Compound & System & Theory & Remark & Estimated residual outward kinetic energy of HF after escape, for a recoil energy of 1.144 eV [eV] \\
\hline
reconstructed amorphous SiO$_2$ surface with free OH, with 5.5 HF/nm² added & recoil ejection of HF from the surface, 1.45 nm² cell at 0 K, HF (no covalent bonds to the surface, F 2.78 Å under the highest atom) kicked as a whole along the outward normal & r²SCAN molecular dynamics & not checked against measurements; may be off, as the trajectory didn't conserve energy well; a learned potential made the glass & 0.07 \\